| Crystal | Case | Method | Remark | Result |
|---|---|---|---|---|
| a-SiO₂ slab with 4.1 surface OH per nm² | reaction O-H* + Ru(EtCp)2 → O-Ru(EtCp)* + EtCpH (Ru(EtCp)2 = bis(ethylcyclopentadienyl)ruthenium) at a full inhibitor layer of bis(dimethylamino)dimethylsilane (bound by SiMe2(NMe2)2 + H* → SiC4H12N* + C2H7N; 2.1 per nm²), less one molecule per cell,, 1.45 nm² surface unit cell | r²SCAN+rVV10 | one patch of a glass that a learned potential made; the reference layer relaxed to a lower form; the slab has a lower form | reacting H-C distance at the transition state 1.15 Å; reacting Ru-O distance at the transition state 2.79 Å; reacting O-H distance at the transition state 1.75 Å; shortest reacting Ru–C distance at the TS (of 5) 2.17 Å; longest reacting Ru–C bond distance in the transition-state structure, of 5 2.40 Å |
| a-Si₃N₄ slab terminated by NH₂ (4.3 nm⁻²) and NH (4.3 nm⁻²) | reaction N-H* + Ru(EtCp)2 → N-Ru(EtCp)* + EtCpH (Ru(EtCp)2 = bis(ethylcyclopentadienyl)ruthenium) at a full inhibitor layer of 2,2,6,6-tetramethyl-3,5-heptanedione (enol) (bound by Hthd + NH2* → C11H19O2* + NH3; 1.7 per nm²), less one molecule per cell,, 1.16 nm² surface unit cell | r²SCAN+rVV10 | one patch of a glass that a learned potential made; the reference layer relaxed to a lower form; the slab has a lower form | reacting H-C distance at the transition state 1.27 Å; reacting Ru-N distance at the transition state 2.11 Å; reacting N-H distance at the transition state 1.48 Å; shortest reacting Ru–C distance at the TS (of 5) 2.20 Å; longest reacting Ru–C bond distance in the transition-state structure, of 5 3.31 Å |